Simulation summary

Within HSE06, BeAlAsTe (Pmn21) is found to have a calculated VBM–CBM gap of 2.4 eV.

TaCoGe (Pnma) was studied in r²SCAN, where its shear modulus equals 115.9 GPa and its E equals 298 GPa.

tetragonal Fe$_2$OI$_2$ (I4/mmm) was studied in r²SCAN, where its transport spin polarization for the optimal current direction equals 0.0 %, its maximum altermagnetic splitting ΔE$_{max}$ equals 0.00 eV, its mean altermagnetic band splitting equals 0.000 eV and its altermagnetic (AM) stabilisation energy ΔE = min(E$_{non}$-AM) − min(E$_{AM}$) equals -18.5 meV per magnetic atom.

Within r²SCAN+U, monoclinic CoNiY$_2$O$_6$ (P2$_1$/c) is found to have a largest local moment of 1.56 μ_B, a J$_s$ of 0.33 T and an energy change from FM to the most stable non-FM ordering of 18 meV per magnetic atom.

Within PBE, orthorhombic Nb$_4$SiB$_4$ (Immm) is found to have a calculated VBM–CBM gap of 0.0 eV.

monoclinic Co$_2$Rb$_2$O$_5$ (C2/c) was studied in r²SCAN+U, where its magnetic moment per atom equals 0.0 Bohr magnetons per atom.

Within r²SCAN+rVV10, orthorhombic Pd$_2$NaK$_3$As$_4$ (Pmmn) is found to have a formation enthalpy of -0.6 eV per atom.

Within r²SCAN, tetragonal ZnEuPF (P4/nmm) is found to have a shear modulus of 39.1 GPa and an E of 98 GPa.

orthorhombic CdNa$_2$O$_2$ (Iba2) was studied in HSE06, where its calculated VBM–CBM gap equals 2.3 eV.

Within r²SCAN, trigonal InHfB (P$\bar{3}$m1) is found to have a magnetic moment per atom of 0.0 Bohr magnetons per atom.

NaAlS2 (R-3m) was studied in HSE06, on the structure from r²SCAN+rVV10, where its high-frequency dielectric constant (HSE06) equals 4.77.

Within r²SCAN, orthorhombic GaMnY (Imma) is found to have a volumetric mass density of 6.04 g/cm³, an E$_{compound}$ − E$_{competing}$ phases of 65 meV/atom, a cohesive energy per atom of 3.85 eV per atom and a Fermi-level density of states of 0.65 per eV per atom.

tetragonal CuSrO$_2$ (transition: Néel) was studied in PBE+U linear response, where its Weiss temperature from linear-response exchange parameters equals -371 K.

Within LDA, hexagonal CuLaP (P6$_3$/mmc) is found to have a formation enthalpy of -1.1 eV per atom.

Within r²SCAN, orthorhombic CrLiH$_2$O (Imm2) is found to have a calculated smallest direct band-gap energy E$_g$,dir of 0.95 eV.

Within r²SCANh, hexagonal Cs$_2$GeIF$_5$ (P$\bar{6}$) is found to have a magnetic moment per atom of 0.0 Bohr magnetons per atom.

Within r²SCAN+U, orthoferrite YbFeO3 (Pnma) is found to have a mean Li half-cell voltage on discharge to 1.5 V of 1.68 V, a capacity for lithium uptake on discharge to 1.5 V of 218 mAh/g, a ΔV/V$_0$ after Li uptake to a lower cutoff of 1.5 V of 45 % and a fraction of the capacity that full reduction of Fe could account for of 100 %.

Within r²SCAN, RbNaV2O6 (P-4) is found to have a magnetic moment per atom of 0.0 Bohr magnetons per atom.

Within r²SCAN+D4, triclinic As$_3$S$_6$I (P$\bar{1}$) is found to have a calculated VBM–CBM gap of 1.7 eV.

rhombohedral Tl$_2$Ni$_3$S$_2$ (R$\bar{3}$m) was studied in r²SCAN+rVV10, where its formation enthalpy equals -0.4 eV per atom.

Within PBE, orthorhombic Mg$_2$YSi (Cmcm) is found to have a volume of 22 Å3/atom.

Within PBE, rhombohedral CsSbF$_6$ (R$\bar{3}$) is found to have a volumetric mass density of 3.71 g/cm³, an E$_{compound}$ − E$_{competing}$ phases of -124 meV/atom and a cohesive energy per atom of 3.86 eV per atom.

Within rev-vdW-DF2, tetragonal Au$_2$Ra$_3$O$_4$Br$_2$ (I4/mmm) is found to have a volume of 22 Å3/atom.

monoclinic NbOCl$_2$ (C2) was studied in r²SCAN, where its formation enthalpy equals -2.1 eV per atom. In the lab, it shows a formation enthalpy of -185.1 kcal/mol (298 K).